Calculated properties

Compound & Symmetry & System & Functional & Remark & Result & lab value \\
\hline
NbMoAl10 & R-3 & Ta(Mo), 1 of 4 replaced & PBE & - & substitutional energy 0.27 eV & - \\
Pt2Mo-type VNi2 & - & (1 0 0) face, 3.8 Å thick & LDA & - & calculated E_gap 0.00 eV & - \\
BaCu2As2 & I4/mmm & Co(Cu), 1 of 10 replaced & PBEsol & - & unit-cell edge length a 4.173 Å; lattice constant c 11.49 Å; average distance from the impurity site to the 4 nearest atoms 2.308 Å; lattice volume change on a per-atom basis -0.390 % & - \\
baddeleyite-type HfO2 & - & (0 0 1) face, 5.2 Å thick & optB88-vdW & - & valence band maximum below the vacuum level 7.44 eV & - \\
Fe3Sn & - & (0001) film, about 8 Å thick, with Si for the outermost Sn & PBE & - & total magnetic moment per atom 1.75 μB per atom & - \\
Cd2HgSeTe2 & Imm2 & (0 1 0) face, 6.9 Å thick & r²SCAN & doubtful: it includes the strain energy of another functional's geometry & surface energy 0.25 J/m2 & - \\
YScTa2O8 & P2 & - & PBEsol & - & mass density 7.149 g/cm3; average nearest-neighbour interatomic distance 1.965 Å; unit-cell edge length a 4.961 Å; length of lattice vector b 5.651 Å; lattice constant c 5.178 Å; conventional unit cell angle β 93.42 ° & - \\
Ta4NbWC2N4 & Imm2 & - & PBE & - & density of electronic states g(E) within roughly 0.4 eV on either side of the Fermi level 0.149 states/eV per atom; ΔH_mix relative to Ta2NbCN2 (Amm2) and Ta2WCN2 (Amm2) -16.16 meV per atom & - \\
GaAl2PAs2 & P3m1 & - & HSE06@PBE & - & calculated smallest direct gap 2.203 eV & - \\
SrH2 & - & thin film exposing the (111) face, ca. 10 Å thick & PBE & - & unit-cell edge length a 4.151 Å; geometric thickness (center to center of the outermost atoms) 8.407 Å & - \\
VF3 & R-3c & Hf substituting for V, 25% Hf & BLYP & doubtful & density of electronic states g(E) within roughly 0.4 eV on either side of the Fermi level 0.454 states/eV per atom; spin polarisation near the Fermi level 100 % & - \\
ZnSnO3 & C2/m & - & PBE & - & conduction-band effective mass 0.16 m₀ & - \\
LiNiO6I & P312 & - & PBE & doubtful & static εr 15.7 & - \\
antifluorite Li2Te & - & (1 1 1) face, 14.9 Å thick & PET-MAD-S 1.6+D3(BJ) (machine-learned potential) & - & surface energy 0.39 J/m2 & - \\
In4AlGa3S2Se6 & P3m1 & - & PBE+D3(BJ) & - & conduction-band effective mass 0.13 m₀ & - \\
α-quartz GeO2 & P3221 & (0001) surface, 7.6 Å film & HSEsol & - & electron affinity (EA) 4.99 eV & - \\
rock-salt ZrC & Fm-3m & (0 0 1) face, 4.7 Å thick & rVV10 & doubtful & vacuum work function 3.20 eV & ZrC (Fm-3m): work function 3.8 eV \\
ordered PbPtS1.5Se2.5 & - & 2D sheet & PBEsol & doubtful: it includes the strain energy of another functional's geometry & enthalpy of formation -0.21 eV atom⁻¹ & - \\
SrZrO3 & Pnma & (0 0 1) face, 5.8 Å thick & PBEsol & - & electron affinity (EA) 1.98 eV & - \\
NbBi & I4_1md & (1 1 0) face, 6.8 Å thick & PBE & - & average nearest-neighbour interatomic distance 2.758 Å; slab thickness between the outermost nuclei 5.586 Å; separation of the closest pair of atoms 2.513 Å & - \\
ordered Ge0.5Si0.5O2 & Pc & V(Si)[0], 24-atom cell, μi = μi(pure element) & PBEsol & - & energy of formation 15.01 eV & - \\
AuAlGa & F-43m & (1 1 0) face, 4.3 Å thick & r2SCAN+D3(BJ) & - & vacuum work function 4.58 eV & - \\
Al2GeSiO7 & Cm & (0 1 0) face, 11.8 Å thick & r²SCAN & - & valence band maximum below the vacuum level 7.38 eV & - \\
Bi3SbS2Te2Se2 & Cm & - & r2SCAN+rVV10 & - & volume 29.8 Å^3/atom & - \\